First-principles data

formula & space group & case & method & remark & result \\
\hline
fluorite-type cobalt disilicide & No. 225 & -1% biaxial strain in the (001) plane & SevenNet-l3i5 (machine-learned potential) & - & energy relative to the unstrained cell 0.589 meV/atom; mean in-plane stress, positive in tension -0.689 GPa \\
SrCaO2 & R-3m & +2.4% uniaxial strain along [0001], other dimensions held & GGA-PBEsol & - & calculated band gap 3.30 eV \\
Mn2Fe4HgGe & R-3m & - & SevenNet-l3i5 (machine-learned potential) & not the ground state; doubtful: it relaxed to a cell whose proportions differ from the given one's by over 8% & volume 13.0 Å³ per atom \\
tetragonal Cd1 O2 Zn1 & No. 123 & at 3 GPa & GGA-PBEsol & - & lattice constant a 3.186 Å; lattice constant c 4.492 Å; density 7.640 g/cm³; mean distance to the nearest neighbour 2.246 Å; shortest distance from O to its first shell of neighbours 2.246 Å; longest distance from O to its first shell of neighbours 2.253 Å \\
Pd2AuAg & C2/m & at 10 GPa & GGA-PBE & - & volume 15.5 Å³ per atom \\
C14 SrMg$_{2}$ & - & - & GGA-PBEsol & - & density 2.477 g/cm³; mean distance to the nearest neighbour 3.321 Å; mean distance from the Sr site to its 16 nearest neighbours 3.776 Å \\
trigonal As1 Ga1 In2 N2 & No. 156 & +2% uniaxial strain along [0001] & r²SCAN & - & calculated band gap 0.00 eV \\
hexagonal Cu1 I1 O3 & No. 173 & - & GGA-PBE & - & volume 15.3 Å³ per atom \\
Bi3 S6 Sb1 & - & nanosheet & PBEsol+D3(BJ) & - & calculated band gap 0.85 eV \\
cubic Ag1 Cd1 Mg2 & No. 225 & at 8 GPa & WC & - & lowest optical phonon at the zone centre (negative if imaginary) 108.9 cm⁻¹ \\
monoclinic Hf1 S1 Sn1 Te3 & No. 6 & - & optB86b-vdW & doubtful & density of states within about 0.2 eV of the Fermi level 0.223 states/eV per atom \\
trigonal Al3 Ir2 Ti1 & No. 164 & on the lattice of TiNi2Al3 & GGA-PBE & - & mean distance to the nearest neighbour 2.601 Å; mean distance from the Ir site to its 12 nearest neighbours 2.679 Å \\